First-principles data

crystal & symmetry & system & theory & remark & result \\
\hline
ScInN2 & Pmm2 & +1.5% biaxial strain in the (001) plane, other dimensions held & GGA-PBEsol & doubtful & harmonic mean of the directional hole effective masses 0.485 m_0; strain energy per atom 7.289 meV/atom \\
BVO$_{4}$ & I$\bar{4}$, no. 82 & - & vdW-DF & doubtful & harmonic mean of the directional hole effective masses 2.788 m_0 \\
GaInO$_{3}$ & R32, no. 155 & - & GGA-PBE & doubtful & harmonic mean of the directional hole effective masses 2.168 m_0 \\
monoclinic tungstic oxide & P2$_{1}$/c, no. 14 & - & GGA-PBE & doubtful & harmonic mean of the directional hole effective masses 1.633 m_0 \\